Computed values

[r²SCAN] Cu2SiSe3 in P21/c, +0.75% biaxial strain in the (001) plane: hole mass (harmonic mean over directions) = 1.201 m_e
[PBEsol] Cs2LiIrO6 in Fm-3m (remark: doubtful): hole mass (harmonic mean over directions) = 6.185 m_e